Calculations on SiH<sub>4</sub>* → SiH<sub>3</sub>* + H* on Ru/Si-terminated CsCl-type RuSi(110) with 14.4 Si/nm² preadsorbed (0.97 nm² cell) with harmonic transition-state theory on RPBE//rev-vdW-DF2 (remark: the surface itself rearranges) yield a log10(k<sub>1</sub>/s⁻¹), forward step, T = 200 °C of 1.2, a log10(k<sub>1</sub>/s⁻¹), forward step, T = 300 °C of 3.0, a log10(k<sub>1</sub>/s⁻¹), forward step, T = 400 °C of 4.2, a log10 of the site-normalized backward rate constant in s⁻¹ at unit coverages, 300 °C of -0.4 and a log10 of the reactive sticking coefficient at 300 °C of -11.9.